Ti2NbCN2 [I4/mmm], (001)-oriented surface, 12.8 Å thick by r²SCAN+D3(BJ)-ATM -> electron work function 2.99 eV
PtIn5 [I4/mcm], (110) surface, 3.5 Å film by r2SCAN meta-GGA -> electron work function 4.01 eV
CoCuSn2 [P-3m1], (10-10)-oriented surface, 10.3 Å thick by DFT-LDA -> electron work function 4.35 eV
RhPt [I41/amd], (110)-oriented surface, 8.2 Å thick by HSE12s -> electron work function 4.58 eV